Q: What does HSE06 give for Mn(Zr) in monoclinic ZrO2 in P21/c (charge -1, spin 2, about C1 symmetry, nucleus: O with 2 Zr at 2.00 to 2.08 Å and 1 Mn at 2.18 Å, 2.18 Å from the atom with the most spin)?
A: The ¹⁷O A-tensor eigenvalue of smallest magnitude is -10.6 MHz, the ¹⁷O HFC principal value A_ii (second largest in magnitude) is -11.2 MHz, the largest-magnitude principal value of the ¹⁷O hyperfine tensor is -16.5 MHz and the core contribution to the ¹⁷O Fermi contact term is 1.41 MHz.

Q: What does HSE06 give for the W(Hf)-Sr(Hf) associate in ordered Hf0.5Zr0.5O2 in Pc (polar orthorhombic phase, Hf and Zr in alternate (001) planes, charge +1, spin 1/2, about C1 symmetry, nucleus: O with 1 O at 2.08 Å, 2 Zr at 2.20 to 2.33 Å and 2 Hf at 2.21 to 2.24 Å, 2.08 Å from the atom with the most spin) (remark: this charge is never the stable one)?
A: The ¹⁷O A-tensor eigenvalue of smallest magnitude is -15.2 MHz, the ¹⁷O HFC principal value A_ii (second largest in magnitude) is -15.7 MHz, the largest-magnitude principal value of the ¹⁷O hyperfine tensor is -191 MHz and the core contribution to the ¹⁷O Fermi contact term is 50.1 MHz.

Q: What does HSE06 give for the V(O)-S(O) associate in low quartz (SiO2) (charge -1, spin 1/2, about C1 symmetry, nucleus: O with 2 Si at 1.60 to 1.69 Å, 1.69 Å from the atom with the most spin) (remark: a lower, rearranged state exists)?
A: The ¹⁷O A-tensor eigenvalue of smallest magnitude is -58.0 MHz, the ¹⁷O HFC principal value A_ii (second largest in magnitude) is -59.8 MHz, the largest-magnitude principal value of the ¹⁷O hyperfine tensor is -101 MHz and the core contribution to the ¹⁷O Fermi contact term is 10.0 MHz.

Task: estimate the HSE06 result for the S(O)-Ag(Zn) associate in wurtzite ZnO (charge 0, spin 1/2, about C3v symmetry, nucleus: O with 4 Zn at 1.96 to 1.98 Å, 5.41 Å from the atom with the most spin, mean of 3 alike).
Answer: ¹⁷O A-tensor eigenvalue of smallest magnitude -3.84 MHz, ¹⁷O HFC principal value A_ii (second largest in magnitude) -3.86 MHz, largest-magnitude principal value of the ¹⁷O hyperfine tensor -11.4 MHz and core contribution to the ¹⁷O Fermi contact term 2.01 MHz

Task: estimate the HSE06 result for the O(i)-Nb(Hf) associate in monoclinic HfO2 in P21/c (charge -2, spin 1/2, about C1 symmetry, nucleus: O with 3 Hf at 2.14 to 2.21 Å and 1 Nb at 2.32 Å, 2.32 Å from the atom with the most spin).
Answer: ¹⁷O A-tensor eigenvalue of smallest magnitude 0.99 MHz, ¹⁷O HFC principal value A_ii (second largest in magnitude) 1.73 MHz, largest-magnitude principal value of the ¹⁷O hyperfine tensor -5.13 MHz and core contribution to the ¹⁷O Fermi contact term 0.72 MHz

Q: What does HSE06 give for the Si(Ge)-Hf(Ge) associate in quartz-type GeO2 (charge +1, spin 1/2, about C1 symmetry, nucleus: O with 1 Si at 1.69 Å and 1 Hf at 2.10 Å, with the most spin) (remark: HSE06, which gave the structure, may spread the hole too far)?
A: The ¹⁷O A-tensor eigenvalue of smallest magnitude is 69.7 MHz, the ¹⁷O HFC principal value A_ii (second largest in magnitude) is 70.9 MHz, the largest-magnitude principal value of the ¹⁷O hyperfine tensor is -275 MHz and the core contribution to the ¹⁷O Fermi contact term is 96.9 MHz.

Q: What does HSE06 give for the Y(Hf)-P(Si) associate in hafnon (HfSiO4) (charge -1, spin 1/2, about C1 symmetry, nucleus: O with 1 P at 1.68 Å and 2 Hf at 2.08 to 2.19 Å, 1.68 Å from the atom with the most spin) (remark: this charge is never the stable one)?
A: The ¹⁷O A-tensor eigenvalue of smallest magnitude is -115 MHz, the ¹⁷O HFC principal value A_ii (second largest in magnitude) is -116 MHz, the largest-magnitude principal value of the ¹⁷O hyperfine tensor is -196 MHz and the core contribution to the ¹⁷O Fermi contact term is 20.1 MHz.

Task: estimate the HSE06 result for the O(N)-F(O) associate in sinoite (Si2N2O) (charge +1, spin 1/2, about C1 symmetry, nucleus: O with 2 Si at 1.60 to 1.63 Å, 3.78 Å from the atom with the most spin) (remark: this charge is never the stable one).
Answer: ¹⁷O A-tensor eigenvalue of smallest magnitude -4.91 MHz, ¹⁷O HFC principal value A_ii (second largest in magnitude) -4.99 MHz, largest-magnitude principal value of the ¹⁷O hyperfine tensor -6.48 MHz and core contribution to the ¹⁷O Fermi contact term 0.23 MHz

Q: What does HSE06 give for Be on In's site in bixbyite In2O3 in Ia-3 (charge +1, spin 1, on the In site with 6 O at a mean 2.19 Å, about C1 symmetry, nucleus: O with 3 In at 2.14 to 2.27 Å, with the most spin, mean of 2 alike) (remark: a lower, rearranged state exists)?
A: The ¹⁷O A-tensor eigenvalue of smallest magnitude is 38.3 MHz, the ¹⁷O HFC principal value A_ii (second largest in magnitude) is 38.6 MHz, the largest-magnitude principal value of the ¹⁷O hyperfine tensor is -153 MHz and the core contribution to the ¹⁷O Fermi contact term is 55.2 MHz.

Task: estimate the HSE06 result for the Ga(Al)-C(O) associate in sapphire (Al2O3) (charge 0, spin 1, about C1 symmetry, nucleus: O with 4 Al at 1.86 to 1.99 Å, 2.73 Å from the atom with the most spin, mean of 2 alike).
Answer: ¹⁷O A-tensor eigenvalue of smallest magnitude -8.60 MHz, ¹⁷O HFC principal value A_ii (second largest in magnitude) -8.72 MHz, largest-magnitude principal value of the ¹⁷O hyperfine tensor -18.8 MHz and core contribution to the ¹⁷O Fermi contact term 2.42 MHz

Q: What does HSE06 give for Se(O) in beta-Ga2O3 in C2/m (charge +1, spin 1/2, on the O site with 3 Ga at a mean 1.91 Å, about C1 symmetry, nucleus: O with 3 Ga at 1.88 to 2.03 Å, 2.56 Å from the atom with the most spin) (remark: this charge is never the stable one)?
A: The ¹⁷O A-tensor eigenvalue of smallest magnitude is -43.6 MHz, the ¹⁷O HFC principal value A_ii (second largest in magnitude) is -44.6 MHz, the largest-magnitude principal value of the ¹⁷O hyperfine tensor is -150 MHz and the core contribution to the ¹⁷O Fermi contact term is 29.9 MHz.

Q: What does HSE06 give for Ge on Y's site next to Zr on Y's site in cubic Y2O3 in Ia-3 (charge +1, spin 1/2, on the Y site with 6 O at a mean 2.28 Å and the Y site with 6 O at a mean 2.28 Å, about C1 symmetry, nucleus: O with 1 Ge at 1.84 Å and 3 Y at 2.33 to 2.44 Å, 1.84 Å from the atom with the most spin) (remark: this charge is never the stable one)?
A: The ¹⁷O A-tensor eigenvalue of smallest magnitude is -36.0 MHz, the ¹⁷O HFC principal value A_ii (second largest in magnitude) is -36.2 MHz, the largest-magnitude principal value of the ¹⁷O hyperfine tensor is -77.1 MHz and the core contribution to the ¹⁷O Fermi contact term is 10.4 MHz.

Q: What does HSE06 give for Rh(Ga) in monoclinic InGaZnO4 in P2/m (Ga and Zn ordered in rows, charge 0, spin 1, about Cs symmetry, nucleus: O with 1 Ga at 1.87 Å, 2 Zn at 1.97 to 2.25 Å and 1 Rh at 2.05 Å, 2.05 Å from the atom with the most spin, mean of 2 alike)?
A: The ¹⁷O A-tensor eigenvalue of smallest magnitude is -16.9 MHz, the ¹⁷O HFC principal value A_ii (second largest in magnitude) is -27.4 MHz, the largest-magnitude principal value of the ¹⁷O hyperfine tensor is -41.1 MHz and the core contribution to the ¹⁷O Fermi contact term is 8.69 MHz.

Q: What does HSE06 give for the H(i)-N(O) associate in rock-salt MgO (charge +1, spin 1/2, about Cs symmetry, nucleus: O with 6 Mg at 2.07 to 2.16 Å, 2.93 Å from the atom with the most spin, mean of 2 alike)?
A: The ¹⁷O A-tensor eigenvalue of smallest magnitude is 2.12 MHz, the ¹⁷O HFC principal value A_ii (second largest in magnitude) is 2.13 MHz, the largest-magnitude principal value of the ¹⁷O hyperfine tensor is -30.2 MHz and the core contribution to the ¹⁷O Fermi contact term is 8.98 MHz.

Task: estimate the HSE06 result for Co(Ti) in tetragonal SrTiO3 (charge -1, spin 2, about C1 symmetry, nucleus: O with 1 Ti at 1.87 Å, 1 Co at 2.01 Å and 4 Sr at 2.68 to 2.80 Å, 2.01 Å from the atom with the most spin, mean of 4 alike) (remark: the ground state is unsure; some of the distortion may be the host's own).
Answer: ¹⁷O A-tensor eigenvalue of smallest magnitude -11.3 MHz, ¹⁷O HFC principal value A_ii (second largest in magnitude) -13.5 MHz, largest-magnitude principal value of the ¹⁷O hyperfine tensor -22.0 MHz and core contribution to the ¹⁷O Fermi contact term 2.78 MHz

Task: estimate the HSE06 result for the V(O)-Mg(Ti) associate in rutile TiO2 in P42/mnm (charge +1, spin 1/2, about C1 symmetry, nucleus: O with 3 Ti at 1.93 to 2.14 Å, 2.58 Å from the atom with the most spin) (remark: this charge is never the stable one).
Answer: ¹⁷O A-tensor eigenvalue of smallest magnitude -1.55 MHz, ¹⁷O HFC principal value A_ii (second largest in magnitude) -2.20 MHz, largest-magnitude principal value of the ¹⁷O hyperfine tensor -32.0 MHz and core contribution to the ¹⁷O Fermi contact term 8.55 MHz

Q: What does HSE06 give for Ru(Sn) in rutile SnO2 (charge +1, spin 3/2, about D2h symmetry, nucleus: O with 3 Sn at 2.05 to 2.07 Å, 3.62 Å from the atom with the most spin, mean of 4 alike)?
A: The ¹⁷O A-tensor eigenvalue of smallest magnitude is 0.04 MHz, the ¹⁷O HFC principal value A_ii (second largest in magnitude) is 0.14 MHz, the largest-magnitude principal value of the ¹⁷O hyperfine tensor is -0.59 MHz and the core contribution to the ¹⁷O Fermi contact term is 0.06 MHz.

Q: What does HSE06 give for the Sr(La)-F(O) associate in hexagonal La2O3 (charge +1, spin 1/2, on the O site with 6 La at a mean 2.73 Å, about C1 symmetry, nucleus: O with 4 La at 2.36 to 2.52 Å, 2.98 Å from the atom with the most spin) (remark: a lower, rearranged state exists)?
A: The ¹⁷O A-tensor eigenvalue of smallest magnitude is 2.42 MHz, the ¹⁷O HFC principal value A_ii (second largest in magnitude) is 2.61 MHz, the largest-magnitude principal value of the ¹⁷O hyperfine tensor is -23.2 MHz and the core contribution to the ¹⁷O Fermi contact term is 7.32 MHz.